DFT results

formula; space group; system; theory; result
tetragonal Y2MgCu2; P4/mbm; (110) surface plane; r²SCAN; work function 3.46 eV
chalcopyrite CdSnSb2; -; -; r2SCAN+rVV10; "elongation of the crystal's equilibrium form 1.01; flatness of the equilibrium crystal shape 1; Wulff area fraction of the main facet family 30 %; ⟨γ⟩_Wulff 0.58 J/m2; formation energy of a 5 nm nanoparticle 0.099 eV per atom; equilibrium morphology sphericity 0.97"
trigonal CaAlSiH; P3m1; (11-20) surface plane; r²SCAN; surface energy σ 1.01 J/m2
orthorhombic Gd3CuO6; Cmc21; -; r²SCAN; incompressibility 135 GPa
L21 YPd2In; -; -; PBEsol; "mass per unit volume 9.23 g/cc; energy above the convex hull of competing phases -12 meV per atom; DOS at the Fermi level 0.50 per eV per atom"
orthorhombic CuHg2AlTe4; Pmn21; neutral copper monovacancy, μ_Cu at the Cu-rich limit; r2SCAN+rVV10; E_f 0.18 eV
tetragonal Ni2PtGa; P4/mmm; (111) surface plane; r²SCAN; hydrogen adsorption energy calculated with the r²SCAN functional -0.67 eV
double perovskite Ba2YMoO6; -; -; r²SCAN; "mass per unit volume 6.23 g/cc; energy above the convex hull of competing phases -19 meV per atom; cohesive energy 6.16 eV per atom; DOS at the Fermi level 0.29 per eV per atom"
orthorhombic LaPtSn2; Immm; -; r²SCAN; atomic volume 25.0 Å3/atom
rhombohedral CoNiSi4; R-3m; (11-20) surface plane, NSP calculation; r²SCAN; surface energy σ 1.73 J/m2
cubic Pr3InC; Pm-3m; -; r²SCAN; atomic volume 27.9 Å3/atom
monoclinic Cu2CdGeSe3S; Cm; (111) surface plane; r²SCAN; surface energy σ 0.45 J/m2
Ta3GeC2; P63/mmc; (20-21) surface; r²SCAN; surface energy σ 1.91 J/m2
β-strontium cyanamide; R-3m; -; r²SCAN; net spin moment 0.00 μB per atom
tetragonal Co4Pt5; I4/mmm; -; r²SCAN; "largest site-resolved magnetic moment 2.16 μ_B; spontaneous magnetization 0.90 T; unsigned degree of spin polarisation at E_F 39 %; energy change from FM to the most stable non-FM ordering 22 meV per magnetic atom"
tetragonal UIr2Ge2; P4/nmm; (102) surface plane; r²SCAN; "r2SCAN-calculated adsorption energy E_ads for H2O -0.75 eV; r2SCAN-calculated adsorption energy E_ads for NH3 -0.96 eV; H2O adsorption energy minus NH3 adsorption energy with the r2SCAN meta-GGA functional 0.211 eV"